formula, symmetry, case, functional, work function Φ [eV]
(112̄0) ordered Zr₀.₅Ti₀.₅As surface, R3m, 5.5 Å thick layer, BLYP, 3.67
(110) PdTa surface, P4/mmm, 7.9 Å thick layer, DFT-LDA, 4.64